When KYCd2Te4 (P-3m1) (bands: hse06, direction: fastest, kelvin: 300, field: 100, length: 50) is calculated with ensemble Monte Carlo (on r2SCAN's valleys corrected by HSE06), the maximum drift velocity of electrons is 0.60 10⁷ cm/s, the field at which electrons reach 90% of their maximum velocity is 88 kV/cm, the drift velocity of electrons at 100 kV/cm is 0.58 10⁷ cm/s, the mean energy of electrons at 100 kV/cm is 0.149 eV, the mean velocity of electrons over their first 50 nm at 100 kV/cm is 0.59 10⁷ cm/s and the electron mobility along the field by Monte Carlo is 71 cm²/(V s).